Simulation summary

With ωB97M-V/SMD//B3LYP-D4, we obtain for the wet-etch reaction in which HF in water breaks the Si-Si bond of silicon modeled as a Si(SiH₃)(OH)₂-SiH₃ cluster (6 additional explicit waters, etchant concentration 1 mol/L, associative mechanism, alternative to the lowest-energy path located) (remark: this method missed its lab check) a Gibbs free energy of activation ΔG‡ at 25 °C for the greatest climb from the reactants or any previously reached minimum of 68.6 kJ/mol.

Calculations on acid-mediated (H₃O⁺) hydrolytic rupture of the Ge–O bond in the oxidized-SiGe model compound Ge(OH)₃-OSiH₃ in water (6 additional explicit waters, etchant concentration 1 mol/L, associative mechanism, alternative to the lowest-energy path located) with ωB97M-V/SMD//B3LYP-D4 (remark: this method missed its lab check; probably too high, as the hydronium must stay beside the bond) yield a Gibbs free energy of activation ΔG‡ at 25 °C for the greatest climb from the reactants or any previously reached minimum of 48.3 kJ/mol.

With r2SCAN-D4/SMD//B3LYP-D4, we obtain for the aqueous oxidation of the Si-P bond of SiH2(OH)-PH2 (a cluster model of phosphorus-doped silicon) by H2O2 with HF (+3 explicit H2O, [preassociated etchant] = 1 M, stepwise oxidation) (remark: this method missed its lab check) a Gibbs free energy of activation ΔG‡ at 25 °C for the greatest climb from the reactants or any previously reached minimum of 48.8 kJ/mol and a log₁₀(k_TST/s⁻¹) per bond (25 °C, [preassociated etchant] = 1 M) of 4.2.

With PBE0-D3(BJ)/SMD//B3LYP-D4, we obtain for the wet-etch step in which aqueous OH⁻ cleaves Si(OH)₃-F at the Si-F bond (4 additional explicit waters, etchant concentration 1 mol/L, associative mechanism, alternative to the lowest-energy path located) (remark: this method missed its lab check) a Gibbs free energy of activation ΔG‡ at 25 °C for the greatest climb from the reactants or any previously reached minimum of 56.0 kJ/mol.

Calculations on the aqueous cleavage of the Si-N bond of Si(OH)3-NH2 (a cluster model of silicon nitride) by HF2⁻ (1 further explicit water, etchant at 1 mol/L, an alternative to the lowest path found, associative path) with DLPNO-CCSD(T)/CBS//B3LYP-D4 plus ωB97M-V/SMD solvation (remark: this method missed its lab check; with so few waters the barrier may be far off; ωB97M-V's Si-N barriers are far below those from measured etch rates) yield a Gibbs free energy of activation ΔG‡ at 25 °C for the greatest climb from the reactants or any previously reached minimum of 56.9 kJ/mol.

Calculations on Zn–Se oxidation by Br₂(aq) in ZnSe modeled as the Zn(OH)(H₂O)₂-SeH cluster (extra explicit H2O: 3, etchant: 1 mol/L, reaction type: multistep oxidation) with r2SCAN-D4/SMD//B3LYP-D4 (remark: this method missed its lab check; the metal has fewer neighbors than in many solids, so may react far more easily than its film; the metal may hold too few waters; ωB97M-V's barriers on metals are below measured ones) yield a Gibbs free energy of activation ΔG‡ at 25 °C for the greatest climb from the reactants or any previously reached minimum of 24.5 kJ/mol and a common logarithm of the transition-state theory (TST) rate per bond per second in 1 molar etchant at 25 °C of 8.5.

Calculations on the aqueous cleavage of the Si-Si bond of Si(SiH3)F2-SiH3 (a cluster model of silicon) by F⁻ (no further explicit waters, etchant at 1 mol/L, associative path) with PBE0-D3(BJ)/SMD//B3LYP-D4 (remark: this method missed its lab check; rough, as its top isn't a saddle; with so few waters the barrier may be far off) yield a Gibbs free energy of activation ΔG‡ at 25 °C for the greatest climb from the reactants or any previously reached minimum of 74.0 kJ/mol and a common logarithm of the transition-state theory (TST) rate per bond per second in 1 molar etchant at 25 °C of -0.2.

With LC-ωPBE-D3(BJ)/SMD//B3LYP-D4, we obtain for NH₃-assisted hydrolysis of the Si–N bond in the silicon nitride cluster model Si(NHSiH₃)₂(NH₂)-NH₂ in aqueous solution (3 additional explicit H₂O, etchant at 1 mol L⁻¹, associative reaction path) (remark: this method missed its lab check; ωB97M-V's Si-N barriers are far below those from measured etch rates) a Gibbs free energy of activation ΔG‡ at 25 °C for the greatest climb from the reactants or any previously reached minimum of 67.0 kJ/mol and a common logarithm of the transition-state theory (TST) rate per bond per second in 1 molar etchant at 25 °C of 1.1.

With PBE0-D3(BJ)/SMD//B3LYP-D4, we obtain for the Hf-O cleavage reaction in the wet etch of Hf silicate by aqueous HF₂⁻ (model cluster Hf(OSiH₃)₂(OH)-OSiH₃) (explicit solvation by 3 further H2O, 1 mol dm⁻³ etchant, mechanism in which the metal first coordinates the new ligand) (remark: this method missed its lab check; the metal has fewer neighbors than in many solids, so may react far more easily than its film; the metal may hold too few waters; ωB97M-V's barriers on metals are below measured ones; forms with a further bridge, which can be much lower, were left out) a Gibbs free energy of activation ΔG‡ at 25 °C for the greatest climb from the reactants or any previously reached minimum of 58.2 kJ/mol and a common logarithm of the transition-state theory (TST) rate per bond per second in 1 molar etchant at 25 °C of 2.6.

With ωB97M-V/C-PCM//B3LYP-D4, we obtain for Ge–O scission by OH⁻(aq) in the Ge(OH)F₂-OSiH₃ cluster representing the oxide of SiGe (3 additional explicit H₂O, etchant at 1 mol L⁻¹, associative reaction path) (remark: this method missed its lab check) a Gibbs free energy of activation ΔG‡ at 25 °C for the greatest climb from the reactants or any previously reached minimum of 57.6 kJ/mol and a common logarithm of the transition-state theory (TST) rate per bond per second in 1 molar etchant at 25 °C of 2.7.

Calculations on Si-N bond scission by aqueous H₃PO₄ in Si(NH₂)₂(OH)-NHSiH₃ (a model cluster for Si3N4) (2 additional explicit waters, etchant concentration 1 mol/L, associative mechanism, alternative to the lowest-energy path located) with LC-ωPBE-D3(BJ)/SMD//B3LYP-D4 (remark: this method missed its lab check; rough, as a constrained structure stands in for a saddle; ωB97M-V's Si-N barriers are far below those from measured etch rates) yield a Gibbs free energy of activation ΔG‡ at 25 °C for the greatest climb from the reactants or any previously reached minimum of 52.8 kJ/mol.

Calculations on Br₂ oxidation of the Si-Si bond in SiH₃-SiH₃, a cluster model of silicon, in water (3 additional explicit water molecules, 1 M etchant, single-step oxidation) with ωB97M-V/SMD//B3LYP-D4 (remark: this method missed its lab check) yield a Gibbs free energy of activation ΔG‡ at 25 °C for the greatest climb from the reactants or any previously reached minimum of 90.9 kJ/mol, a common logarithm of the transition-state theory (TST) rate per bond per second in 1 molar etchant at 25 °C of -3.1 and a per-bond log_10(k_TST/L mol⁻¹ s⁻¹) at 25 °C in the dilute limit of -3.1.

Calculations on aqueous-phase scission of the silicon–germanium bond in Si(GeH₃)(OH)₂-GeH₃ (a molecular model for SiGe) by the F⁻ ion (6 additional explicit H₂O, etchant at 1 mol L⁻¹, associative reaction path) with r2SCAN-D4/SMD//B3LYP-D4 (remark: this method missed its lab check; ωB97M-V's barriers for Ge and SiGe are far above those from measured etch rates) yield a Gibbs free energy of activation ΔG‡ at 25 °C for the greatest climb from the reactants or any previously reached minimum of 29.8 kJ/mol and a common logarithm of the transition-state theory (TST) rate per bond per second in 1 molar etchant at 25 °C of 7.6.

With ωB97M-V/SMD//B3LYP-D4, we obtain for the aqueous cleavage of the Si-O bond of Si(OH)F2-OH by HO2⁻ (keeping its O-O bond) (3 additional explicit H₂O, etchant at 1 mol L⁻¹, associative reaction path) (remark: this method missed its lab check) an overall free-energy barrier ΔG‡ (25 °C, largest climb from the reactants or any earlier minimum, even an off-pathway one) of 91.2 kJ/mol, a common logarithm of the transition-state theory (TST) rate per bond per second in 1 molar etchant at 25 °C of -3.2 and a per-bond log_10(k_TST/L mol⁻¹ s⁻¹) at 25 °C in the dilute limit of 6.3.

Calculations on the aqueous cleavage of the Si-Si bond of SiH(SiH3)2-SiH3 (a cluster model of silicon) by water (2 further explicit waters, in pure water, direct path with no adduct) with r2SCAN-D4/SMD//B3LYP-D4 (remark: this method missed its lab check) yield a Gibbs free energy of activation ΔG‡ at 25 °C for the greatest climb from the reactants or any previously reached minimum of 146.0 kJ/mol and a common logarithm of the transition-state theory (TST) rate per bond per second in pure water at 25 °C of -12.8.

Calculations on the aqueous cleavage of the Si-N bond of Si(OH)3-NHSiH3 (a cluster model of silicon nitride) by HF2⁻ (6 further explicit waters, etchant at 1 mol/L, associative path) with r2SCAN-D4/SMD//B3LYP-D4 (remark: this method missed its lab check; ωB97M-V's Si-N barriers are far below those from measured etch rates) yield a Gibbs free energy of activation ΔG‡ at 25 °C for the greatest climb from the reactants or any previously reached minimum of 46.0 kJ/mol and a common logarithm of the transition-state theory (TST) rate per bond per second in 1 molar etchant at 25 °C of 4.7.

Calculations on Si–O bond cleavage in Si(OH)₃-OH by H2O in the aqueous phase (without additional explicit water molecules, etchant 1 mol L⁻¹, associative route) with ωB97M-V/C-PCM//B3LYP-D4 (remark: this method missed its lab check) yield a Gibbs free energy of activation ΔG‡ at 25 °C for the greatest climb from the reactants or any previously reached minimum of 138.2 kJ/mol and a common logarithm of the transition-state theory (TST) rate per bond per second in pure water at 25 °C of -11.4.

Calculations on Hf–O rupture in Hf(OH)₃–OY(OH)₂(H₂O) by OH⁻ in aqueous medium (cluster model, doped or mixed HfO₂) (hydrolysis reaction, 3 additional explicit waters, etchant concentration 1 mol/L) with PBE0-D3(BJ)/SMD//B3LYP-D4 (remark: this method missed its lab check; the metal has fewer neighbors than in many solids, so may react far more easily than its film; the metal may hold too few waters; ωB97M-V's barriers on metals are below measured ones; forms with a further bridge, which can be much lower, were left out) yield a Gibbs free energy of activation ΔG‡ at 25 °C for the greatest climb from the reactants or any previously reached minimum of 54.5 kJ/mol and a common logarithm of the transition-state theory (TST) rate per bond per second in 1 molar etchant at 25 °C of 3.2.

With ωB97M-V/C-PCM//B3LYP-D4, we obtain for the reaction of the SiGe model cluster SiH₃-GeH₃ with HF₂⁻ and NH₄⁺ in water that breaks the Si–Ge bond (3 more waters included explicitly, 1 mol dm⁻³ etchant with its components already associated, proceeds associatively, not by the lowest path found) (remark: this method missed its lab check; ωB97M-V's barriers for Ge and SiGe are far above those from measured etch rates) a Gibbs free energy of activation ΔG‡ at 25 °C for the greatest climb from the reactants or any previously reached minimum of 93.4 kJ/mol.

Calculations on F⁻ attack cleaving the Si-O bond of Si(CH₂Cl)(CH₃)₂-OSiH₃, a cluster model of a silylated oxide or low-k film, in water (3 additional explicit H₂O, etchant at 1 mol L⁻¹, associative reaction path) with LC-ωPBE-D3(BJ)/SMD//B3LYP-D4 (remark: this method missed its lab check) yield a Gibbs free energy of activation ΔG‡ at 25 °C for the greatest climb from the reactants or any previously reached minimum of 93.8 kJ/mol and a common logarithm of the transition-state theory (TST) rate per bond per second in 1 molar etchant at 25 °C of -3.6.

Calculations on Hf–O bond cleavage in Hf(OH)₃-OHf(OH)₃ (a cluster model of HfO₂) by HF together with H₃O⁺ in aqueous solution (3 extra explicit H2O, [etchant] = 1 M (pre-associated), not the lowest path found, metal first coordinates the incoming group) with LC-ωPBE-D3(BJ)/SMD//B3LYP-D4 (remark: this method missed its lab check; the metal has fewer neighbors than in many solids, so may react far more easily than its film; the metal may hold too few waters; ωB97M-V's barriers on metals are below measured ones; forms with a further bridge, which can be much lower, were left out) yield a Gibbs free energy of activation ΔG‡ at 25 °C for the greatest climb from the reactants or any previously reached minimum of 55.2 kJ/mol.

Calculations on the Ge-N bond-breaking reaction in wet etching of an oxidized germanium nitride surface (modeled as the cluster GeF₃-NH₂) by aqueous H₃PO₄ (3 additional explicit waters, etchant concentration 1 mol/L, associative mechanism, alternative to the lowest-energy path located) with ωB97M-V/C-PCM//B3LYP-D4 (remark: this method missed its lab check; rough, as a constrained structure stands in for a saddle) yield a Gibbs free energy of activation ΔG‡ at 25 °C for the greatest climb from the reactants or any previously reached minimum of 96.2 kJ/mol.

Calculations on aqueous-phase scission of the molybdenum–oxygen bond in MoO₂(OH)-OMoO₂OH (a molecular model for MoO₃) by H₃PO₄ (explicit solvation by 4 further H2O, 1 mol dm⁻³ etchant, mechanism in which the metal first coordinates the new ligand) with ωB97M-V/C-PCM//B3LYP-D4 (remark: this method missed its lab check; the metal has fewer neighbors than in many solids, so may react far more easily than its film; the metal may hold too few waters; ωB97M-V's barriers on metals are below measured ones; forms with a further bridge, which can be much lower, were left out) yield a Gibbs free energy of activation ΔG‡ at 25 °C for the greatest climb from the reactants or any previously reached minimum of 58.2 kJ/mol and a common logarithm of the transition-state theory (TST) rate per bond per second in 1 molar etchant at 25 °C of 2.6.

With ωB97M-V/SMD//B3LYP-D4, we obtain for aqueous-phase scission of the indium–oxygen bond in InCl₂(H₂O)-OIn(OH)₂(H₂O) (a molecular model for In₂O₃) by the F⁻ ion (explicit solvation by 3 further H2O, 1 mol dm⁻³ etchant, mechanism in which the metal first coordinates the new ligand) (remark: this method missed its lab check; the metal has fewer neighbors than in many solids, so may react far more easily than its film; the metal may hold too few waters; ωB97M-V's barriers on metals are below measured ones; forms with a further bridge, which can be much lower, were left out) a Gibbs free energy of activation ΔG‡ at 25 °C for the greatest climb from the reactants or any previously reached minimum of 41.6 kJ/mol and a common logarithm of the transition-state theory (TST) rate per bond per second in 1 molar etchant at 25 °C of 5.5.

Calculations on the combined attack of H₃PO₄(aq) and H₃O⁺(aq) that cleaves the Si–N bond in silicon nitride modeled as the cluster SiF₃-N(SiH₃)₂ (associative mechanism, 3 additional explicit waters, preformed etchant complex at 1 mol/L) with ωB97M-V/SMD//B3LYP-D4 (remark: this method missed its lab check; ωB97M-V's Si-N barriers are far below those from measured etch rates) yield a Gibbs free energy of activation ΔG‡ at 25 °C for the greatest climb from the reactants or any previously reached minimum of 43.6 kJ/mol and a log₁₀(k_TST/s⁻¹) per bond (25 °C, [preassociated etchant] = 1 M) of 5.2.

With LC-ωPBE-D3(BJ)/SMD//B3LYP-D4, we obtain for the aqueous cleavage of the Si-H bond of SiH2(GeH3)-H (a cluster model of SiGe) by F⁻ with NH4⁺ (3 further explicit waters, etchant at 1 mol/L, its parts already together, associative path) (remark: this method missed its lab check) a Gibbs free energy of activation ΔG‡ at 25 °C for the greatest climb from the reactants or any previously reached minimum of 99.6 kJ/mol and a log₁₀(k_TST/s⁻¹) per bond (25 °C, [preassociated etchant] = 1 M) of -4.7.

Calculations on the wet-etch step in which aqueous NH₂O⁻ breaks the Ge-Si bond of the SiGe cluster model GeH₂(OH)-SiH₃ (3 added explicit waters, c(etchant) = 1 mol/L, direct no-adduct path instead of the lowest path located) with r2SCAN-D4/SMD//B3LYP-D4 (remark: this method missed its lab check; rough, as a constrained structure stands in for a saddle; ωB97M-V's barriers for Ge and SiGe are far above those from measured etch rates) yield a Gibbs free energy of activation ΔG‡ at 25 °C for the greatest climb from the reactants or any previously reached minimum of 93.5 kJ/mol.

With r2SCAN-D4/SMD//B3LYP-D4, we obtain for SiF₃–N(CH₃)SiH₃ + H₃O⁺(aq) (Si–N acid hydrolysis, SiCN cluster model) (3 additional explicit waters, etchant concentration 1 mol/L, associative mechanism, alternative to the lowest-energy path located) (remark: this method missed its lab check; rough, as a constrained structure stands in for a saddle; ωB97M-V's Si-N barriers are far below those from measured etch rates) a Gibbs free energy of activation ΔG‡ at 25 °C for the greatest climb from the reactants or any previously reached minimum of 56.7 kJ/mol.

Calculations on peracetic acid oxidation of the Si–C bond of the low-k organosilicate model cluster Si(OH)F₂–CH₃ in water (extra explicit H2O: 3, etchant: 1 mol/L, reaction type: multistep oxidation) with LC-ωPBE-D3(BJ)/SMD//B3LYP-D4 (remark: this method missed its lab check) yield a Gibbs free energy of activation ΔG‡ at 25 °C for the greatest climb from the reactants or any previously reached minimum of 156.6 kJ/mol and a common logarithm of the transition-state theory (TST) rate per bond per second in 1 molar etchant at 25 °C of -14.6.

With LC-ωPBE-D3(BJ)/SMD//B3LYP-D4, we obtain for F⁻-induced Si–C bond scission in Si(OH)₃–CH₃ (low-k SiCOH cluster model) in aqueous solution (6 additional explicit H₂O, etchant at 1 mol L⁻¹, associative reaction path) (remark: this method missed its lab check) a Gibbs free energy of activation ΔG‡ at 25 °C for the greatest climb from the reactants or any previously reached minimum of 164.1 kJ/mol and a common logarithm of the transition-state theory (TST) rate per bond per second in 1 molar etchant at 25 °C of -16.0.

Calculations on the aqueous cleavage of the Si-N bond of Si(NH2)2(OH)-NHSiH3 (a cluster model of silicon nitride) by HF2⁻ (1 further explicit water, etchant at 1 mol/L, an alternative to the lowest path found, associative path) with PBE0-D3(BJ)/SMD//B3LYP-D4 (remark: this method missed its lab check; with so few waters the barrier may be far off; ωB97M-V's Si-N barriers are far below those from measured etch rates) yield a Gibbs free energy of activation ΔG‡ at 25 °C for the greatest climb from the reactants or any previously reached minimum of 67.0 kJ/mol.

With ωB97M-V/C-PCM//B3LYP-D4, we obtain for the aqueous cleavage of the Si-H bond of SiH2(SiH3)-H (a cluster model of silicon) by HF with H3O⁺ (3 further explicit waters, etchant at 1 mol/L, its parts already together, direct path with no adduct) (remark: this method missed its lab check) a Gibbs free energy of activation ΔG‡ at 25 °C for the greatest climb from the reactants or any previously reached minimum of 110.1 kJ/mol and a log₁₀(k_TST/s⁻¹) per bond (25 °C, [preassociated etchant] = 1 M) of -6.5.